Relaxed structures from a DFT study of dicobalt hexacarbonyl tert-butylacetylene adsorbed on bare hexagonal La2O3(0001)

They can include metastable forms and reference structures, such as a clean host or a free molecule. Learned potentials proposed many of the starting structures, and made any amorphous part.

A slab (C12Co2H10La36O60), relaxed in r2SCAN+rVV10 with the first 45 atoms held:
120
Lattice="11.7859 0 0 -5.893 10.2069 0 0 0 34" pbc="T T F"
O 1.963 1.134 5
O 5.891 1.134 5
O 9.82 1.134 5
O -0.001 4.536 5
O 3.927 4.536 5
O 7.856 4.536 5
O -1.966 7.938 5
O 1.963 7.938 5
O 5.891 7.938 5
La -0.001 2.267 5.603
La 3.928 2.267 5.603
La 7.856 2.267 5.603
La -1.965 5.67 5.603
La 1.963 5.67 5.603
La 5.892 5.67 5.603
La -3.93 9.072 5.603
La -0.001 9.072 5.603
La 3.928 9.072 5.603
O 3.926 0 7.106
O 7.855 0 7.106
O 11.784 0 7.106
O 1.962 3.402 7.106
O 5.891 3.402 7.106
O 9.819 3.402 7.106
O -0.002 6.805 7.106
O 3.926 6.805 7.106
O 7.855 6.805 7.106
La 1.96 1.131 8.585
La 5.888 1.131 8.585
La 9.817 1.131 8.585
La -0.005 4.533 8.585
La 3.924 4.533 8.585
La 7.853 4.533 8.585
La -1.969 7.936 8.585
La 1.96 7.936 8.585
La 5.888 7.936 8.585
O -0.004 2.265 9.241
O 3.924 2.265 9.241
O 7.853 2.265 9.241
O -1.968 5.668 9.241
O 1.96 5.668 9.241
O 5.889 5.668 9.241
O -3.933 9.07 9.241
O -0.004 9.07 9.241
O 3.924 9.07 9.241
O 5.883 1.126 11.032
O 9.825 1.128 11.037
O 1.962 1.177 11.05
O -0.035 4.522 10.981
O 7.865 4.543 11.02
O -1.935 7.912 10.981
O 1.955 7.974 11.034
O 3.954 4.51 11.075
O 5.842 7.908 11.093
La 3.948 2.24 11.725
La -0.006 2.287 11.658
La 7.84 2.273 11.683
La 5.921 5.633 11.712
La -1.963 5.681 11.673
La 1.937 5.668 11.684
La -3.901 9.06 11.675
La -0.036 9.077 11.694
La 3.903 9.085 11.682
O -2.052 10.073 13.016
O 6.01 3.37 13.105
O -3.81 6.881 13.123
O 0.058 0.027 13.179
O 7.858 0.054 13.176
O -1.928 3.418 13.226
O 1.811 3.619 13.229
O 0.075 6.679 13.21
O 3.672 6.694 13.279
La 1.886 1.087 14.594
La 3.984 4.553 14.605
La 1.93 8.044 14.637
La 5.956 1.148 14.662
La 9.822 1.156 14.672
La -0.081 4.486 14.654
La 7.906 4.513 14.722
La -2.012 7.925 14.671
La 5.909 7.993 14.662
O 3.91 2.222 14.781
O 5.919 5.681 14.934
O -0.056 9.101 15.032
O 3.931 9.102 15.137
O -0.007 2.248 15.304
O 7.884 2.263 15.315
O -1.961 5.67 15.284
O -3.944 9.094 15.297
O 1.943 5.594 15.763
H 3.304 3.034 16.502
C 2.24 6.216 16.912
O 1.74 7.337 17.091
O 5.553 7.439 17.331
C 3.484 3.678 17.36
O 5.524 0.88 17.516
O 7.376 4.697 17.504
C 4.769 6.603 17.523
H 0.44 3.532 17.673
H 1.687 1.419 17.879
C 6.401 4.262 17.957
C 5.297 1.873 18.071
Co 3.57 5.461 18.052
Co 4.987 3.484 18.628
C 2.963 3.707 18.595
C 0.516 3.707 18.75
H 0.496 4.781 18.944
C 1.799 1.569 18.957
H -0.357 3.253 19.225
H 2.725 1.09 19.282
C 1.802 3.066 19.3
H 0.962 1.07 19.45
C 3.028 6.27 19.528
C 5.156 3.612 20.394
O 2.637 6.799 20.462
C 1.859 3.24 20.816
H 1.917 4.293 21.095
H 2.723 2.726 21.236
H 0.961 2.818 21.272
O 5.296 3.698 21.526

A slab (C12Co2H10La36O60), relaxed in r2SCAN+rVV10 with the first 45 atoms held:
120
Lattice="11.7859 0 0 -5.893 10.2069 0 0 0 34" pbc="T T F"
O 1.963 1.134 5
O 5.891 1.134 5
O 9.82 1.134 5
O -0.001 4.536 5
O 3.927 4.536 5
O 7.856 4.536 5
O -1.966 7.938 5
O 1.963 7.938 5
O 5.891 7.938 5
La -0.001 2.267 5.603
La 3.928 2.267 5.603
La 7.856 2.267 5.603
La -1.965 5.67 5.603
La 1.963 5.67 5.603
La 5.892 5.67 5.603
La -3.93 9.072 5.603
La -0.001 9.072 5.603
La 3.928 9.072 5.603
O 3.926 0 7.106
O 7.855 0 7.106
O 11.784 0 7.106
O 1.962 3.402 7.106
O 5.891 3.402 7.106
O 9.819 3.402 7.106
O -0.002 6.805 7.106
O 3.926 6.805 7.106
O 7.855 6.805 7.106
La 1.96 1.131 8.585
La 5.888 1.131 8.585
La 9.817 1.131 8.585
La -0.005 4.533 8.585
La 3.924 4.533 8.585
La 7.853 4.533 8.585
La -1.969 7.936 8.585
La 1.96 7.936 8.585
La 5.888 7.936 8.585
O -0.004 2.265 9.241
O 3.924 2.265 9.241
O 7.853 2.265 9.241
O -1.968 5.668 9.241
O 1.96 5.668 9.241
O 5.889 5.668 9.241
O -3.933 9.07 9.241
O -0.004 9.07 9.241
O 3.924 9.07 9.241
O 5.883 1.125 11.031
O 9.825 1.128 11.037
O 1.961 1.177 11.049
O -0.035 4.522 10.982
O 7.864 4.542 11.021
O -1.935 7.913 10.982
O 1.954 7.974 11.035
O 3.954 4.511 11.073
O 5.843 7.906 11.094
La 3.948 2.241 11.724
La -0.007 2.287 11.658
La 7.839 2.272 11.683
La 5.92 5.632 11.713
La -1.963 5.68 11.672
La 1.937 5.668 11.684
La -3.902 9.06 11.675
La -0.036 9.078 11.694
La 3.903 9.085 11.682
O -2.054 10.078 13.016
O 6.005 3.365 13.103
O -3.808 6.881 13.124
O 0.057 0.024 13.177
O 7.859 0.053 13.175
O -1.929 3.42 13.226
O 1.817 3.619 13.229
O 0.075 6.677 13.21
O 3.67 6.693 13.279
La 1.887 1.086 14.591
La 3.982 4.551 14.61
La 1.93 8.044 14.635
La 5.954 1.149 14.662
La 9.821 1.155 14.669
La -0.081 4.487 14.652
La 7.907 4.513 14.721
La -2.013 7.924 14.669
La 5.908 7.993 14.659
O 3.91 2.222 14.794
O 5.919 5.679 14.928
O -0.057 9.101 15.027
O 3.931 9.102 15.136
O -0.006 2.247 15.298
O 7.884 2.263 15.313
O -1.961 5.669 15.286
O -3.945 9.093 15.295
O 1.94 5.595 15.765
H 3.289 3.035 16.515
C 2.238 6.218 16.913
O 1.738 7.34 17.09
O 5.553 7.44 17.327
C 3.476 3.68 17.37
O 5.521 0.886 17.515
O 7.375 4.7 17.504
C 4.769 6.605 17.519
H 0.453 3.46 17.66
H 1.769 1.383 17.946
C 6.4 4.267 17.957
C 5.295 1.879 18.069
Co 3.568 5.466 18.054
Co 4.987 3.49 18.63
C 2.961 3.717 18.608
C 0.515 3.676 18.731
H 0.477 4.756 18.886
C 1.837 1.569 19.023
H -0.357 3.227 19.213
C 1.804 3.076 19.319
H 2.758 1.118 19.394
H 0.991 1.072 19.501
C 3.035 6.287 19.527
C 5.16 3.61 20.396
O 2.652 6.829 20.457
C 1.833 3.297 20.83
H 1.843 4.359 21.078
H 2.71 2.83 21.278
H 0.945 2.854 21.286
O 5.303 3.69 21.527

A slab (C12Co2H10La36O60), relaxed in r2SCAN+rVV10 with the first 45 atoms held:
120
Lattice="11.7859 0 0 -5.893 10.2069 0 0 0 34" pbc="T T F"
O 1.963 1.134 5
O 5.891 1.134 5
O 9.82 1.134 5
O -0.001 4.536 5
O 3.927 4.536 5
O 7.856 4.536 5
O -1.966 7.938 5
O 1.963 7.938 5
O 5.891 7.938 5
La -0.001 2.267 5.603
La 3.928 2.267 5.603
La 7.856 2.267 5.603
La -1.965 5.67 5.603
La 1.963 5.67 5.603
La 5.892 5.67 5.603
La -3.93 9.072 5.603
La -0.001 9.072 5.603
La 3.928 9.072 5.603
O 3.926 0 7.106
O 7.855 0 7.106
O 11.784 0 7.106
O 1.962 3.402 7.106
O 5.891 3.402 7.106
O 9.819 3.402 7.106
O -0.002 6.805 7.106
O 3.926 6.805 7.106
O 7.855 6.805 7.106
La 1.96 1.131 8.585
La 5.888 1.131 8.585
La 9.817 1.131 8.585
La -0.005 4.533 8.585
La 3.924 4.533 8.585
La 7.853 4.533 8.585
La -1.969 7.936 8.585
La 1.96 7.936 8.585
La 5.888 7.936 8.585
O -0.004 2.265 9.241
O 3.924 2.265 9.241
O 7.853 2.265 9.241
O -1.968 5.668 9.241
O 1.96 5.668 9.241
O 5.889 5.668 9.241
O -3.933 9.07 9.241
O -0.004 9.07 9.241
O 3.924 9.07 9.241
O 1.993 1.146 10.985
O 5.868 1.129 11.016
O 3.904 4.498 10.994
O 7.893 4.529 11.038
O -0.016 4.564 11.019
O 1.97 7.944 11.036
O 9.801 1.095 11.091
O -1.965 7.925 11.055
O 5.872 7.967 11.056
La 0.018 2.273 11.687
La 3.928 2.272 11.676
La 7.82 2.266 11.677
La -1.962 5.664 11.688
La 1.979 5.668 11.682
La 5.874 5.651 11.693
La 3.912 9.034 11.725
La -3.939 9.1 11.674
La 0.005 9.072 11.678
O 7.72 0.029 13.132
O 5.898 3.439 13.088
O 3.95 6.604 13.066
O 0.198 0.216 13.195
O -1.84 3.314 13.238
O 1.828 3.394 13.243
O 0.07 6.814 13.208
O 7.79 6.832 13.18
O -2.036 10.205 13.188
La 9.719 1.109 14.507
La 5.869 1.117 14.636
La -1.99 7.947 14.64
La 2.044 1.069 14.681
La 7.852 4.528 14.72
La 3.931 4.571 14.667
La 0.045 4.653 14.684
La 5.966 7.875 14.677
La 1.89 7.962 14.704
O 3.958 9.034 14.708
O 7.821 2.245 15.134
O -1.975 5.695 15.149
O 3.954 2.294 15.153
O 5.904 5.636 15.287
O 1.998 5.74 15.279
O -3.915 9.048 15.317
O -0.068 9.075 15.256
O -0.07 2.107 15.667
C -0.488 2.634 16.826
O -0.092 3.789 17.073
O 2.341 9.735 17.15
C 9.015 0.364 17.362
O 5.293 8.06 17.405
O 2.278 1.247 17.54
O 8.337 3.884 17.63
C 9.025 2.976 17.828
Co 10.075 1.622 17.976
C 5.495 8.979 18.079
C 1.395 0.852 18.171
Co 0.01 0.194 19.015
H 1.143 3.704 19.116
H -1.208 4.589 19.374
C 10.075 0.86 19.748
C -0.837 1.87 19.704
C 1.098 3.413 20.165
H 1.802 2.597 20.338
H 9.368 0.364 20.393
C -1.261 4.202 20.392
C -5.192 9.701 20.473
C -0.321 2.998 20.555
H 9.491 3.929 20.615
H 1.41 4.265 20.774
H -0.96 4.993 21.082
O -4.729 9.215 21.4
C -0.337 2.533 22.019
H 0.306 1.664 22.162
H 10.438 2.272 22.337
H 0.031 3.334 22.664

A slab (C12Co2H10La36O60), relaxed in r2SCAN+rVV10 with the first 45 atoms held:
120
Lattice="11.7859 0 0 -5.893 10.2069 0 0 0 34" pbc="T T F"
O 1.963 1.134 5
O 5.891 1.134 5
O 9.82 1.134 5
O -0.001 4.536 5
O 3.927 4.536 5
O 7.856 4.536 5
O -1.966 7.938 5
O 1.963 7.938 5
O 5.891 7.938 5
La -0.001 2.267 5.603
La 3.928 2.267 5.603
La 7.856 2.267 5.603
La -1.965 5.67 5.603
La 1.963 5.67 5.603
La 5.892 5.67 5.603
La -3.93 9.072 5.603
La -0.001 9.072 5.603
La 3.928 9.072 5.603
O 3.926 0 7.106
O 7.855 0 7.106
O 11.784 0 7.106
O 1.962 3.402 7.106
O 5.891 3.402 7.106
O 9.819 3.402 7.106
O -0.002 6.805 7.106
O 3.926 6.805 7.106
O 7.855 6.805 7.106
La 1.96 1.131 8.585
La 5.888 1.131 8.585
La 9.817 1.131 8.585
La -0.005 4.533 8.585
La 3.924 4.533 8.585
La 7.853 4.533 8.585
La -1.969 7.936 8.585
La 1.96 7.936 8.585
La 5.888 7.936 8.585
O -0.004 2.265 9.241
O 3.924 2.265 9.241
O 7.853 2.265 9.241
O -1.968 5.668 9.241
O 1.96 5.668 9.241
O 5.889 5.668 9.241
O -3.933 9.07 9.241
O -0.004 9.07 9.241
O 3.924 9.07 9.241
O 9.829 1.134 11.004
O 3.967 4.528 11.007
O 7.853 4.547 11.034
O 5.855 7.91 10.981
O 1.952 7.971 10.999
O 5.882 1.116 11.089
O 1.95 1.181 11.062
O -0.032 4.516 11.07
O -1.934 7.9 11.056
La -0.037 2.253 11.711
La 3.919 2.29 11.682
La 7.883 2.276 11.685
La -1.992 5.649 11.715
La 1.984 5.678 11.68
La 5.9 5.684 11.691
La 0 9.046 11.679
La -3.961 9.057 11.677
La 3.938 9.076 11.667
O 9.755 3.318 13.102
O 7.751 6.937 13.106
O 5.896 10.064 13.122
O 5.92 3.416 13.191
O 2.085 3.636 13.226
O 0.251 6.727 13.208
O 3.793 6.843 13.228
O -2.102 10.128 13.155
O 2.06 10.184 13.196
La 2.011 1.073 14.648
La 5.927 1.136 14.583
La -0.061 4.547 14.554
La -2.049 7.993 14.648
La 2.007 8.038 14.607
La 9.803 1.15 14.725
La 3.989 4.445 14.721
La 7.791 4.498 14.707
La 5.876 7.966 14.687
O -2.015 5.678 14.827
O 0.057 2.258 14.904
O -0.018 9.106 15.063
O 3.975 2.18 15.15
O 5.87 5.688 15.189
O 7.831 2.245 15.274
O 3.924 9.11 15.334
O -3.95 9.068 15.367
O 1.941 5.72 15.685
H -0.097 7.415 16.29
C 1.924 5.027 16.845
O 2.924 4.338 17.091
C -0.124 6.87 17.224
O -1.453 2.987 17.265
C -0.684 3.839 17.447
O 8.138 5.238 17.395
H 1.284 9.473 17.529
H 3.046 7.622 17.56
Co 0.35 5.162 17.939
C -2.779 5.832 17.878
C 0.504 7.036 18.4
Co -1.468 6.71 18.639
C 2.915 7.543 18.644
C 1.228 9.389 18.619
C -2.091 8.35 18.74
O -2.538 9.405 18.785
H 3.147 6.521 18.944
H 0.239 9.727 18.932
C 1.495 7.945 19.073
H 3.639 8.217 19.107
H 1.97 10.061 19.055
C 1.126 4.489 19.389
O 1.661 4.084 20.313
C -1.436 6.165 20.326
C 1.393 7.862 20.596
H 1.548 6.84 20.947
H 0.413 8.197 20.938
H 2.152 8.498 21.057
O -1.403 5.789 21.406

A slab (C12Co2H10La36O60), relaxed in r2SCAN+rVV10 with the first 45 atoms held:
120
Lattice="11.7859 0 0 -5.893 10.2069 0 0 0 34" pbc="T T F"
O 1.963 1.134 5
O 5.891 1.134 5
O 9.82 1.134 5
O -0.001 4.536 5
O 3.927 4.536 5
O 7.856 4.536 5
O -1.966 7.938 5
O 1.963 7.938 5
O 5.891 7.938 5
La -0.001 2.267 5.603
La 3.928 2.267 5.603
La 7.856 2.267 5.603
La -1.965 5.67 5.603
La 1.963 5.67 5.603
La 5.892 5.67 5.603
La -3.93 9.072 5.603
La -0.001 9.072 5.603
La 3.928 9.072 5.603
O 3.926 0 7.106
O 7.855 0 7.106
O 11.784 0 7.106
O 1.962 3.402 7.106
O 5.891 3.402 7.106
O 9.819 3.402 7.106
O -0.002 6.805 7.106
O 3.926 6.805 7.106
O 7.855 6.805 7.106
La 1.96 1.131 8.585
La 5.888 1.131 8.585
La 9.817 1.131 8.585
La -0.005 4.533 8.585
La 3.924 4.533 8.585
La 7.853 4.533 8.585
La -1.969 7.936 8.585
La 1.96 7.936 8.585
La 5.888 7.936 8.585
O -0.004 2.265 9.241
O 3.924 2.265 9.241
O 7.853 2.265 9.241
O -1.968 5.668 9.241
O 1.96 5.668 9.241
O 5.889 5.668 9.241
O -3.933 9.07 9.241
O -0.004 9.07 9.241
O 3.924 9.07 9.241
O 1.923 1.113 10.982
O 5.928 1.107 11.049
O 9.823 1.163 10.982
O -0.002 4.519 11.021
O 7.847 4.528 11.036
O -1.971 7.943 11.031
O 5.924 7.922 11.035
O 3.922 4.587 11.093
O 1.926 7.922 11.074
La 3.901 2.242 11.675
La 0.004 2.254 11.673
La 7.873 2.256 11.658
La -1.956 5.676 11.684
La 1.914 5.658 11.713
La 5.912 5.678 11.681
La -3.91 9.093 11.693
La -0.038 9.061 11.723
La 3.936 9.089 11.685
O 3.858 0.132 13.016
O 1.967 3.251 13.124
O -0.092 6.717 13.105
O 8.116 0.013 13.231
O 5.883 3.33 13.177
O 9.814 3.354 13.227
O -3.887 6.769 13.175
O 5.742 10.198 13.211
O 3.957 7.074 13.277
La 5.887 1.216 14.592
La 1.948 7.876 14.609
La 6 7.906 14.633
La 1.972 1.175 14.671
La 9.815 1.22 14.656
La -0.049 4.497 14.724
La 3.964 4.486 14.658
La 7.872 4.517 14.671
La -1.985 7.871 14.664
O -0.032 9.104 14.795
O 1.956 5.635 14.93
O -3.878 9.1 15.03
O 5.913 5.645 15.135
O -0.007 2.258 15.287
O 3.95 2.263 15.295
O 7.838 2.276 15.302
O -1.986 5.642 15.315
O 3.875 9.119 15.763
H 0.985 9.231 16.515
C 4.268 8.549 16.91
O 5.489 8.423 17.087
O 3.657 5.063 17.324
C 1.453 8.748 17.37
O 0.375 4.872 17.508
C 3.332 6.161 17.515
O -1.984 8.389 17.516
H 8.66 1.272 17.635
H 6.213 1.182 17.973
C 0.492 5.931 17.965
Co 2.953 7.771 18.051
C -1.014 8.086 18.075
Co 0.533 7.544 18.637
C 1.75 9.179 18.605
C 8.839 1.108 18.703
H 9.794 0.597 18.837
C 6.36 1.025 19.046
H 8.899 2.086 19.184
C 7.684 0.295 19.314
H 5.513 0.455 19.432
H 6.366 2.005 19.529
C 3.938 7.811 19.519
C 0.554 7.339 20.404
O 4.606 7.86 20.444
C 7.893 0.158 20.82
H 2.918 9.823 21.048
H 7.963 1.148 21.276
H 1.166 9.839 21.285
O 0.554 7.18 21.536
